Simulation summary

When tetragonal intermetallic TiCuZn (No. 99) is calculated with PET-OMat-S (machine-learned potential), the arithmetic mean of the Voigt and Reuss shear moduli is 31.83 GPa, the VRH Young's modulus is 86.63 GPa, the C11 is 112.2 GPa, the C12 is 98.99 GPa, the C13 is 95.52 GPa and the C33 is 132.3 GPa. We ran PET-OMat-S (machine-learned potential) on tetragonal BeAg2PbSe4 (beryllium silver lead selenide) (No. 82) and found that its arithmetic mean of the Voigt and Reuss shear moduli is 15.69 GPa, its VRH Young's modulus is 42.40 GPa, its C11 is 61.74 GPa, its C12 is 42.83 GPa, its C13 is 40.73 GPa and its C33 is 57.68 GPa. We ran PET-MAD-S 1.6+D3(BJ) (machine-learned potential) on rhombohedral As2Ga2In3P3 (No. 160) and found that its arithmetic mean of the Voigt and Reuss shear moduli is 33.18 GPa, its VRH Young's modulus is 85.38 GPa, its C11 is 113.5 GPa, its C12 is 43.31 GPa, its C13 is 37.60 GPa and its C33 is 136.6 GPa. When trigonal Al2As3In4P3 (No. 156) is calculated with PET-OMat-S (machine-learned potential), the arithmetic mean of the Voigt and Reuss shear moduli is 31.49 GPa, the VRH Young's modulus is 80.07 GPa, the C11 is 102.1 GPa, the C12 is 41.00 GPa, the C13 is 29.52 GPa and the C33 is 121.2 GPa. We ran PET-OMat-S (machine-learned potential) on trigonal Cu3In3S5Se (No. 157) and found that its arithmetic mean of the Voigt and Reuss shear moduli is 18.69 GPa, its VRH Young's modulus is 50.68 GPa, its C11 is 90.59 GPa, its C12 is 49.28 GPa, its C13 is 33.89 GPa and its C33 is 111.4 GPa. We ran SevenNet-0 (machine-learned potential) on triclinic CdO2SSeZn3 (No. 1) and found that its arithmetic mean of the Voigt and Reuss shear moduli is 24.01 GPa, its VRH Young's modulus is 64.90 GPa, its maximum zone-centre phonon frequency ω_max of the modelled cell is 399.2 cm⁻¹, its ΔH_mix relative to Zn3CdO2S2 (C2) and Zn3CdO2Se2 (C2) is 5.951 meV/atom, its ν_VRH is 0.351 and its polycrystalline longitudinal sound velocity is 4.460 km s⁻¹. We ran PET-OMat-S (machine-learned potential) on Ba2Zn4Al2SiGe (Amm2) and found that its arithmetic mean of the Voigt and Reuss shear moduli is 31.71 GPa, its VRH Young's modulus is 78.33 GPa, its maximum zone-centre phonon frequency ω_max of the modelled cell is 298.3 cm⁻¹, its ΔH_mix relative to BaZn2AlGe (I4mm) and BaZn2AlSi (I4mm) is -0.829 meV/atom, its ν_VRH is 0.235 and its polycrystalline longitudinal sound velocity is 4.223 km s⁻¹. When B2NP (R3m) is calculated with DFT (PBEsol), the arithmetic mean of the Voigt and Reuss shear moduli is 189.2 GPa, the VRH Young's modulus is 442.3 GPa, the C11 is 447.1 GPa, the C12 is 96.21 GPa, the C13 is 78.59 GPa and the C33 is 617.4 GPa. We ran PET-OMat-S (machine-learned potential) on hexagonal CdTi4SnC2 (cadmium titanium tin carbide) (No. 187) and found that its arithmetic mean of the Voigt and Reuss shear moduli is 70.28 GPa, its VRH Young's modulus is 176.5 GPa, its C11 is 241.7 GPa, its C12 is 74.47 GPa, its C13 is 56.33 GPa and its C33 is 227.8 GPa. We ran PET-OMat-S (machine-learned potential) on MnCoNiZn (F-43m) and found that its arithmetic mean of the Voigt and Reuss shear moduli is 79.03 GPa, its VRH Young's modulus is 203.5 GPa, its C11 is 212.6 GPa, its C12 is 132.8 GPa, its C44 is 124.6 GPa and its ν_VRH is 0.287. When InAlSe3 (R3c) is calculated with PET-OMAD-S (machine-learned potential), the arithmetic mean of the Voigt and Reuss shear moduli is 27.40 GPa, the VRH Young's modulus is 72.67 GPa, the C11 is 116.8 GPa, the C12 is 58.56 GPa, the C13 is 43.09 GPa and the C33 is 106.2 GPa. We ran MACE-MPA-0 (machine-learned potential) on rhombohedral intermetallic Y2Ir3Zn (No. 166) and found that its arithmetic mean of the Voigt and Reuss shear moduli is 44.89 GPa, its VRH Young's modulus is 122.8 GPa, its C11 is 238.0 GPa, its C12 is 130.3 GPa, its C13 is 113.5 GPa and its C33 is 214.1 GPa. When tetragonal AsCuGa2S2 (No. 119) is calculated with PET-MAD-S 1.6 (machine-learned potential), the arithmetic mean of the Voigt and Reuss shear moduli is 35.73 GPa, the VRH Young's modulus is 91.89 GPa, the C11 is 130.8 GPa, the C12 is 29.02 GPa, the C13 is 56.00 GPa and the C33 is 99.78 GPa. When orthorhombic intermetallic Ba2Au (No. 64) is calculated with PET-MAD-S 1.6 (machine-learned potential), the arithmetic mean of the Voigt and Reuss shear moduli is 7.85 GPa, the VRH Young's modulus is 20.08 GPa, the ν_VRH is 0.278, the polycrystalline longitudinal sound velocity is 2.162 km s⁻¹, the polycrystalline transverse sound velocity is 1.198 km s⁻¹ and the θD^el is 109.6 K. We ran MACE-MPA-0 (machine-learned potential) on orthorhombic AlGa5P4Sb2 (No. 25) and found that its arithmetic mean of the Voigt and Reuss shear moduli is 36.11 GPa, its VRH Young's modulus is 92.52 GPa, its ν_VRH is 0.281, its Vickers hardness (empirical model) is 5.452 GPa, its polycrystalline longitudinal sound velocity is 5.199 km s⁻¹ and its polycrystalline transverse sound velocity is 2.869 km s⁻¹. When hexagonal intermetallic SrAg3AlGa (No. 194) is calculated with MACE-MPA-0 (machine-learned potential), the arithmetic mean of the Voigt and Reuss shear moduli is 23.89 GPa, the VRH Young's modulus is 62.34 GPa, the maximum zone-centre phonon frequency ω_max of the modelled cell is 236.2 cm⁻¹, the ΔH_mix relative to SrAg3Ga2 (P6/mmm) and SrAg3Al2 (P6/mmm) is 0.780 meV/atom, the ν_VRH is 0.305 and the polycrystalline longitudinal sound velocity is 3.613 km s⁻¹.